DFT results

NaHg$_{2}$O$_{2}$I (P6$_{2}$22, hexagonal)
functional: DFT (r2SCAN)
square root of the 1D mean-square displacement of Hg at 0 K: 3.9 pm
square root of the 1D mean-square displacement of Hg at room temperature: 13.2 pm

wurtzite BP (P63mc)
functional: DFT (r2SCAN)
percent a-axis strain at 1% volumetric strain: 0.34
% change in c per 1% change in cell volume: 0.33

Ca$_{2}$Nb$_{2}$O$_{7}$ (C2/m, monoclinic), 300 K
functional: DFT (r2SCAN)
grain-interior phonon thermal conductivity parallel to a at 100 nm grain size: 4.3 W/(m K)
lattice thermal conductivity along the b axis within a single 100 nm grain: 2.9 W/(m K)
grain-interior phonon thermal conductivity parallel to c at 100 nm grain size: 3.4 W/(m K)

Mg$_{2}$SnO$_{4}$ (Pbam, orthorhombic)
functional: DFT (r2SCAN)
root-mean-square displacement of Mg along one axis at 298 K: 0.075 angstrom
root-mean-square displacement of Sn along one axis at 298 K: 0.054 angstrom
root-mean-square displacement of O along one axis at 298 K: 0.071 angstrom

TiRuIrAl (F-43m), at 300 K
functional: DFT (r2SCAN)
size of cubic forces relative to harmonic forces in per cent for classical thermal motion: 9
percentage share of four-phonon interactions in the scattering of heat-conducting phonons: 2
coherences' conductivity κ$_{C}$ as a percentage of total lattice thermal conductivity: 0.00

Cu$_{2}$MgCr$_{4}$S$_{8}$ (R$\bar{3}$m, rhombohedral), 600 K
functional: DFT (r2SCAN)
median phonon MFP for thermal transport: 7.9 nm
median heat-carrier speed: 3.2 km/s
median phonon lifetime (heat-carrying modes): 2.5 ps

Y4N2Te2S (C2/m), at 600 K
functional: DFT (r2SCAN)
size of cubic forces relative to harmonic forces in per cent for classical thermal motion: 21
percentage share of four-phonon interactions in the scattering of heat-conducting phonons: 10
coherences' conductivity κ$_{C}$ as a percentage of total lattice thermal conductivity: 8

CaNiF6 (R-3)
functional: r²SCAN+U
root-mean-square displacement of Ca along one axis at 298 K: 0.134 angstrom
root-mean-square displacement of Ni along one axis at 298 K: 0.106 angstrom
root-mean-square displacement of F along one axis at 298 K: 0.159 angstrom